Calculated properties

formula  space group  case  theory  photon energy of the first bright exciton (counted from HSE06's gap) [eV]
K4SiSe4  P42/nmc  gap: HSE06  the Bethe-Salpeter equation (on r2SCAN's bands, from HSE06's gap)  2.99
(NS$_2$)$_7$(NTeS)(AsF$_6$)$_8$  Cm, #8  gap: HSE06  the Bethe-Salpeter equation (on r2SCAN's bands, from HSE06's gap)  1.15
SrBi2O6  P-31m  gap: HSE06  the Bethe-Salpeter equation (on r2SCAN's bands, from HSE06's gap)  2.46
aluminum tetraoxycarbide  Cmc2$_1$, #36  gap: HSE06  the Bethe-Salpeter equation (on r2SCAN's bands, from HSE06's gap)  4.71
Ba$_3$Te$_2$O$_9$  P6$_3$/mmc, #194  gap: HSE06  the Bethe-Salpeter equation (on r2SCAN's bands, from HSE06's gap)  4.28